First-principles data

At the r2SCAN on r2SCAN+rVV10 geometries level, an N atom (in C4H12N2Sn; bonded to 2 C and Sn) of reacted Sn(NMe2)4 (split into C4H12N2Sn (on W) and 2 × C2H6N (on W)) on clean W(110) surface (coverage 0.88 × 10¹⁴ cm⁻²) (remark: other products may be lower; the hole is probably overscreened in this small cell; a charge-transfer final state, so the main line may lie higher) shows a Bader charge on N in the core-hole state, including the charge of the hole of -1.17 e and a gain in QTAIM electron population of the adsorbate due to the core hole (exaggerates the charge transfer) of 0.79. At the r²SCAN level, F on O's site next to a vacancy of O in alpha-quartz SiO2 [P3221] (charge -1) (remark: such values missed their lab check; the frozen core may make Si's shifts 10 to 20% too large) shows an initial-state Si 2p core-level binding energy shift relative to the pristine crystal for an atom 1.4 Å from the defect center of -1.47 eV, an initial-state Si 2p core-level binding energy shift relative to the pristine crystal for an atom 1.7 Å from the defect center of -1.58 eV, an initial-state Si 2p core-level binding energy shift relative to the pristine crystal for an atom 2.9 Å from the defect center of -0.92 eV, an initial-state Si 2p BE shift vs. pristine bulk (one atom at 3.8 Å from the defect center, lower-valued of 2 distinct environments there) of -1.13 eV and an initial-state Si 2p core-level binding energy shift relative to the pristine crystal for an atom 3.8 Å from the defect center (higher value of 2 inequivalent site types at that distance) of -0.84 eV. According to ωB97M-V//ωB97X-D3(BJ), the gas-phase ion-pair formation e⁻ + RuOCl3 → RuOCl2⁺ + Cl⁻ + e⁻ (remark: not checked against measurements) has a reaction threshold energy from thermochemistry at 0 K of 8.56 eV. At the HSE06 level, F on O's site in amorphous InGaZnO4 of low density (4.75 g/cm³) (at an O site originally bonded to Ga at 1.83 Å, Zn at 2.00 Å, In at 2.06 Å, Fermi level at the conduction band minimum, against ½F2 and ½O2) (remark: a learned potential made the glass; not checked against measurements; one site in one model) shows a formation energy in charge state +1 of -0.21 eV. At the transition-state theory on r2SCAN+rVV10 level, the reaction Ru(cymene)(chd) → Ru(cymene)* + chd (Ru(cymene)(chd) = (1,3-cyclohexadiene)(p-cymene)ruthenium) on amorphous Si3N4 film surface with NH2 and NH site densities of 4.3 and 4.3 nm⁻², respectively (cell footprint 1.16 nm², gas pressure set to 10 Pa) (remark: this method missed its lab check on sticking probabilities; a lower path may exist; its edge-sharing tetrahedra may be unusually reactive; one patch of a glass that a learned potential made; the slab has a lower form; with estimated vibrations) shows a log10(A / s⁻¹) for the reaction from the adsorbed state at 250 °C of 13.6 and a log10[k(250 °C)/s⁻¹] for the adsorbed precursor state reacting of -15.1. At the r2SCAN+rVV10 level, the reaction B2H6 → B2H5* + H* on Si0.5Ge0.5(100)-(2×1), with one Cl on each dimer atom (1.22 nm² cell) (remark: one random arrangement of the alloy) shows a length of the new B-Si bond in the product of 2.02 Å and a length of the new H-Ge bond in the product of 1.56 Å. At the transition-state theory on r2SCAN+rVV10 level, the reaction [C2H3O2]* + MoCl5 → Cl* + [C2H3O2]MoCl4* at a full inhibitor layer of acetic acid (bound by AcOH → C2H3O2* + ½ H2; 7.6 per nm²) on clean Ru(0001) surface (cell footprint 1.57 nm², gas pressure set to 10 Pa) (remark: not checked against measurements; each molecule is taken to wait as the bound ion; the adsorbed precursor is ionized, so this holds only at about one per cell; with estimated vibrations) shows a log10(A / s⁻¹) for the reaction from the adsorbed state at 400 °C of 11.4 and a log10[k(400 °C)/s⁻¹] for the adsorbed precursor state reacting of -5.9. At the transition-state theory on r2SCAN+rVV10 level, the reaction Ru(dmbd)(CO)3 → Ru(dmbd)(CO)2* + CO* (Ru(dmbd)(CO)3 = tricarbonyl(2,3-dimethylbutadiene)ruthenium) at a full inhibitor layer of butylphosphonic acid (bound by BuPO3H2 → PC4H10O3* + ½ H2; 5.4 per nm²), less one molecule per cell, on clean Cu(111) surface (cell footprint 1.48 nm², gas pressure set to 10 Pa) (remark: not checked against measurements; a higher saddle may lie on the way; from a constrained structure, not a true saddle; the inhibitors move aside, over an unknown barrier; the product can fall back, so it assumes a further step that takes 1 s; the reference layer relaxed to a lower form; the top may be a constrained point on the way into the layer; with estimated vibrations) shows a lg(r_net / s⁻¹) per site, competing pathways excluded, T = 150 °C of -32.5, a lg(r_net / s⁻¹) per site, competing pathways excluded, T = 250 °C of -29.5 and a lg(r_net / s⁻¹) per site, competing pathways excluded, T = 350 °C of -27.4. According to HSE06, cobalt at an interstitial site (Co_i) in sapphire (aluminum(III) oxide) (lowest formation energy configuration for each q) (remark: the supercell may bias an open shell's anisotropy; not checked against measurements) has a defect level E(+2/+1) − E_v, hydrostatic strain with ΔV/V₀ = -1.5% of 3.519 eV, a defect level E(+2/+1) − E_v, hydrostatic strain with ΔV/V₀ = +1.5% of 3.619 eV, an ε(+2/+1) − E_VBM at -2% biaxial (001) strain of 3.513 eV, an ε(+2/+1) − E_VBM at +2% biaxial (001) strain of 3.375 eV, a CTL (+2/+1) referenced to the valence band edge at -1% strain, uniaxial loading along [100] of 3.564 eV and a CTL (+2/+1) referenced to the valence band edge at +1% strain, uniaxial loading along [100] of 3.534 eV. At the transition-state theory on optB88-vdW//r2SCAN+rVV10 level, the reaction O-H* + HfCpCl3 → O-Hf(C5H5)Cl2* + HCl (HfCpCl3 = trichloro(cyclopentadienyl)hafnium) on hydroxylated monoclinic ZrO2(-111), with 4.5 bridging OH per nm² (1.33 nm² cell, gas at 10 Pa) (remark: r2SCAN+rVV10 missed its lab check on sticking probabilities; a higher saddle may lie on the way; an unconfirmed saddle; an upper limit; includes a rearrangement of the surface; with estimated vibrations) shows a lg(r_net / s⁻¹) per site, competing pathways excluded, T = 150 °C of -4.2, a lg(r_net / s⁻¹) per site, competing pathways excluded, T = 250 °C of -1.0, a lg(r_net / s⁻¹) per site, competing pathways excluded, T = 350 °C of 1.1 and a lg(r_net / s⁻¹) per site, competing pathways excluded, T = 450 °C of 2.6. At the r²SCAN level, a pair made of a phosphorus substitutional on sulfur and an oxygen substitutional on sulfur (P_S–O_S) in 2H-moly disulfide (2H, expt. lattice, -1 charge state) (remark: such values missed their lab check, which had only other elements) shows a Mo 3d core-electron binding energy shift ΔCEBE referenced to defect-free bulk (initial-state model, mean of 3 atoms at a distance of 1.8 Å from the defect centre) of -0.48 eV, a S 2p core-electron binding energy shift ΔCEBE referenced to defect-free bulk (initial-state model, mean of 6 atoms at a distance of 3.4 Å from the defect centre) of -0.37 eV and a S 2p core-electron binding energy shift ΔCEBE referenced to defect-free bulk (initial-state model, mean of 6 atoms at a distance of 3.6 Å from the defect centre) of -0.49 eV. At the transition-state theory on r2SCAN+rVV10 level, the reaction HCOOH → CHO2* + H* (by C-H scission) on clean Mo(110) surface (cell footprint 1.12 nm², gas pressure set to 10 Pa) (remark: this method missed its lab check on sticking probabilities) shows an Arrhenius E_a of the reaction from the adsorbed state at 250 °C of 0.30 eV, a log10(A / s⁻¹) for the reaction from the adsorbed state at 250 °C of 13.6, a log10[k(250 °C)/s⁻¹] for the adsorbed precursor state reacting of 10.8, a log10 of the rate constant of the reverse reaction in s⁻¹ at 250 °C of 4.5 and a log10 of the probability of reaction per gas-surface collision at 250 °C of 0.0. At the harmonic transition-state theory on r2SCAN+rVV10//rev-vdW-DF2 level, CH3N(CH)CH2CN(CH2)CH3* → CH3N(CH)CH2CN(CH)CH3* + H* on Co(0001) (remark: the same calculation in rev-vdW-DF2 missed its lab check on barriers; its magnetic state may differ from rev-vdW-DF2's; the program warned about an electronic state) shows a base-10 logarithm of the forward reaction rate constant in s⁻¹ at 200 °C of 5.9, a base-10 logarithm of the forward reaction rate constant in s⁻¹ at 300 °C of 7.2, a base-10 logarithm of the forward reaction rate constant in s⁻¹ at 400 °C of 8.1 and a 300 °C reverse rate constant per site at unit coverages, log10(k/s⁻¹) of 6.7. At the PBEsol ΔSCF on r2SCAN+rVV10 geometries level, a Cl atom (bonded to 3 Ir of the surface) of reacted Si2Cl6 (split into Cl2Si (on Ir), Cl3Si (on Ir) and Cl (on Ir)) on clean Ir(111) surface (coverage 0.98 × 10¹⁴ cm⁻²) (remark: its lab check passed, but had no case like this; other products may be lower) shows a binding energy of the Cl 2p3/2 photoemission line (zero at the Fermi level, calibrated using one measured line) of 198.85 eV. According to RPBE//r2SCAN+rVV10, the reaction S (adatom) + Ge (top layer) → S (top layer) + Ge (adatom) (incorporation of an adatom) on clean Ge(001)-(2×1) (slab model with a 2.56 nm² lateral cell) (remark: not checked against measurements) has an incorporation energy E_inc, negative for favourable incorporation of -0.15 eV. At the HISS level, Ge DB with Ge_2O backbonding near the GeO2/Ge(001) interface (0.9 Å into the Ge from interface 1, total charge 0, reaction: Ge-H + H2O → Ge-OH + H2) (remark: one path at one site in one model; an end point may not be fully relaxed; more than one step, with one saddle converged; not checked against measurements) shows an energy of the activated complex (ref. charge-neutral passivated site alone and free H2O) of 1.62 eV. At the HSE06 level, a nitrogen substitutional on oxygen (N_O) in baddeleyite-type hafnium(IV) oxide (+2 charge state, spin-1/2, at the O site with 3 Hf neighbors at an average distance of 2.08 Å, near-C1 symmetry) shows a net unpaired spin on all hafnium atoms combined of 0.01 electrons, a net unpaired spin on all nitrogen atoms combined of 0.78 electrons and a net unpaired spin on all oxygen atoms combined of 0.21 electrons. At the r2SCAN+rVV10 with HSE06 band edges level, a silicon substitutional on tungsten (Si_W) in tungstenite (tungsten(IV) sulfide) [P6_3/mmc] shows a most positive stable charge state of 0.00 e and a q_min (lowest stable charge state) of -2 e. At the HSE06 on r2SCAN geometries level, an O atom (bonded to 3 In at 2.07 to 2.13 Å) in amorphous form of In2O3 (pristine structure from quench run 1) (remark: such values missed their lab check; a learned potential made the glass) shows an oxygen-17 quadrupolar coupling C_Q of 4.19 MHz. At the HSE06 level, arsenic at an interstitial site (As_i) in cubic yttrium sesquioxide [Ia-3] (remark: a lower state may be missing; the host's gap may be too narrow; this method missed its lab check) shows a (3+/1+) charge transition level above the VBM of 2.90 eV, a (3+/1+) charge transition level below the CBM of 2.76 eV, a (1+/1−) charge transition level above the VBM of 3.51 eV, a (1+/1−) charge transition level below the CBM of 2.15 eV, a (1−/3−) charge transition level above the VBM of 4.03 eV and a (1−/3−) charge transition level below the CBM of 1.62 eV. According to r2SCAN+rVV10, a short-circuited Au(111)/Hf0.5Zr0.5O2(111)/Au(111) capacitor with the film in the ferroelectric Pca2_1 phase (6 cation planes thick, ordered alloy, fcc Au strained to fit the film, abrupt single-domain model, polarization counted from cubic fluorite, at the interface that the polarization points away from) (remark: not checked against measurements; the electrode is strained by up to 7.2%; an electrode reconstructed) has an areal density of O(film)–Au(electrode) contacts of 4.4 per nm², a minimum distance between O in the film and Au in the electrode of 2.20 Å, an average contact length d_avg from oxygen in the film to gold in the electrode of 2.24 Å, an areal density of Zr(film)–Au(electrode) contacts of 6.6 per nm², a minimum distance between Zr in the film and Au in the electrode of 3.10 Å and an average contact length d_avg from zirconium in the film to gold in the electrode of 3.27 Å. According to PBE0-D3(BJ), the gas-phase reaction Ru(EtCp)Me(CO)2 + H2 → Ru(EtCp)H(CO)2 + CH4 (remark: not checked against measurements; oxidative addition wasn't searched) has a Δ‡H (one step, 298 K, from separated reactants) of 185.5 kJ/mol and an entropy change from separated reactants to the transition state of one step (298 K, 1 bar) of -99 J/(mol K). At the r²SCAN level, a pair made of a gallium vacancy defect and a scandium substitutional on gallium (Vac_Ga–Sc_Ga) in wurtzite gallium mononitride [P6_3mc] (μ_tot(q = 0) = 3 μB, μ_tot(q = -1) = 2 μB) (remark: the spin is unsure; from an extrapolated curve; such barriers missed their lab check, and real ones can be far lower) shows a classical electron capture barrier at charge 0 from the configuration coordinate diagram of 0.98 eV and a classical hole-capture energy barrier from the crossing of the configuration-coordinate curves, initial charge -1 of 0.16 eV. At the PBEsol level, t-phase ZrO2 (P42/nmc) with 6.25% In (cation-site basis) and 1.56% compensating O vacancies (O-site basis) (ε_xx = ε_yy = -2% referred to the polar phase's (001) plane, this phase's own lowest-energy orientation, one SQS realization, Zr30In2O63) (remark: not checked against measurements) shows a shortest pseudocubic lattice parameter of 4.959 Å, an intermediate-length cell edge in the pseudocubic setting of 5.114 Å and a longest pseudocubic lattice parameter of 5.152 Å. At the rev-vdW-DF2//r2SCAN+rVV10 level, the reaction SiH3(g) + Cl* → SiH3Cl(g) (abstraction by a radical) at a surface Si atom that is rebonded to a step on Cl-covered Si(001)-2×1 with rebonded SB steps (slab model with a 4.73 nm² lateral cell) (remark: not checked against measurements; an electron probably moves on adsorption; the surface has already gained unpaired spins) shows an E_ads of the unreacted molecule (negative = bound) of -0.85 eV. At the harmonic transition-state theory on r2SCAN+rVV10//rev-vdW-DF2 level, Cl atom transfer from adsorbed SiClI3 to the Si-terminated C54-TiSi2(111) surface, leaving SiI3* (remark: the same calculation in rev-vdW-DF2 missed its lab check on barriers; only an estimate, as no saddle converged) shows a base-10 logarithm of the forward reaction rate constant in s⁻¹ at 200 °C of 7.3, a base-10 logarithm of the forward reaction rate constant in s⁻¹ at 300 °C of 8.1, a base-10 logarithm of the forward reaction rate constant in s⁻¹ at 400 °C of 8.8, a 300 °C reverse rate constant per site at unit coverages, log10(k/s⁻¹) of 0.0 and a base-10 logarithm of the reactive sticking coefficient at 300 °C of -3.6. At the rev-vdW-DF2 level, CH3OH adsorbed on Si-terminated TaSi2(10-12) (remark: this method missed its lab check) shows a chemisorption or physisorption energy (negative if bound) of -0.59 eV and a ΔE_f (vs. CH4(g), H2O(g), H2(g)) of 0.58 eV. At the RPBE + defect scattering theory level, antisite silicon on the nickel sublattice (Si_Ni) in dinickel silicide [Pnma] (4c nickel site, first neighbor a silicon atom 2.32 Å away) (remark: not checked against measurements) shows a Tr(Δρ_0)/(3c) (c → 0) of 22.4 μΩ cm per at.%. According to ωB97M-V//ωB97X-D3(BJ), the gas-phase dissociation PhCOOH → C7H5O (SMILES O=[C]c1ccccc1) + OH (parent molecule: benzoic acid) (remark: not checked against measurements) has a D_0 of 4.68 eV. At the ωB97X-D3(BJ) level, gaseous Ta(NMe2)4 (name: tetrakis(dimethylamido)tantalum) shows a q_Hirshfeld(Ta) of 0.62 e, a charge per NMe2 ligand (Hirshfeld) of -0.15 e, a Hirshfeld N_α − N_β for the Ta atom of 0.79 and a Hirshfeld spin population on each NMe2 ligand of 0.05. According to r2SCAN+rVV10, the (10-10) 180° domain wall in wurtzite Al0.926Zn0.037Hf0.037N (zigzag IDB*, single disorder realization, 216 sites) has a unit-cell edge a of a single domain of 3.127 Å and a c-axis lattice constant of the single-domain state of 4.998 Å. At the HSE06 on r2SCAN geometries level, an O vacancy (charge +1; the missing O was bonded to 1 In and 2 Ga; nearest metals Ga at 1.8 Å, Ga at 2.1 Å, In at 2.3 Å, In at 3.1 Å and In at 3.5 Å) in a-InGaO (In:Ga = 2:1) (remark: not checked against measurements; a learned potential made the glass; it may ionize in a larger cell; this form is never the stable one in HSE06) shows an overall ESR hyperfine broadening from In, Ga and H nuclei (standard deviation σ) of 112.8 mT, a standard deviation of the full EPR spectrum due to In, Ga and H hyperfine splittings excluding the largest-contributing nucleus of 62.3 mT and a participation ratio P of the spin distribution (~180-atom cell, whole cell = 1) of 0.042.